{"formula": "Si28B6P4O75 model of BPSG with three B and two P for every 14 Si", "case": "reaction Si-O + HBr → Si-Br + H-O of one molecule with one Si-O bond, at a typical Si–O–Si linkage of 150°, breaking bond 1.61 Å, target Si bonded to 4 O, leaving O to 2 Si", "xc": "PBE0-D3(BJ) on r²SCAN+rVV10 geometries", "remark": "barely checked against measurements; the glass is a bond-switching model; probably about 0.2 eV too low, to judge by coupled cluster on molecules", "saddle-point energy (isolated molecule + pristine glass taken as zero) [eV]": 1.71, "reaction barrier measured from the molecule's most stable state beside the bond [eV]": 2.08}
{"formula": "glassy As2Se3", "case": "reaction Se-Se + H2 → Se-H + H-Se of one molecule with one Se-Se bond, scissile homonuclear Se–Se bond of 2.37 Å, picked for low TS energy, attacked Se bound to 1 Se and 1 As, leaving Se bound to 1 Se and 1 As at an angle of 86° to the bond", "xc": "r²SCAN+rVV10", "remark": "barely checked against measurements; a learned potential made the glass; other bonds change too; probably about 0.2 eV too low, to judge by coupled cluster on molecules", "saddle-point energy (isolated molecule + pristine glass taken as zero) [eV]": 1.32, "reaction barrier measured from the molecule's most stable state beside the bond [eV]": 1.27}